Formula  System  Functional  Remark  Shortest N-W distance [Å]  Bader charge of the N solute [e]  Expansion normal to the boundary, relative to the clean one [Å]
N at the Σ5 symmetric tilt GB in bcc W with boundary plane (310) and tilt axis [001]  interstitial solute, areal density 6.3 nm⁻²  r²SCAN  the solute changed the boundary's structure  1.97  -1.54  0.27